DFT results

The (100) surface plane of MoTiC (I-4m2) (4.2 Å film) was studied in DFT (r2SCAN), where its surface energy equals 2.12 J/m2.